We ran r2SCAN+D3(BJ)-ATM on CaV2PdO8 (space group P-3) (on the lattice of BaV2PdO8) and found that its wavenumber of the lowest-lying optical phonon at the Brillouin zone centre (negative if imaginary) is -114.4 cm⁻¹, its mean clamped-ion dielectric constant is 5.337, its zero-frequency electronic refractive index (directional average) is 2.310 and its Δn (n_e − n_o) is -0.228.
When Ta7Pt (space group I4/mmm) is calculated with r²SCAN, the wavenumber of the lowest-lying optical phonon at the Brillouin zone centre (negative if imaginary) is 101.2 cm⁻¹.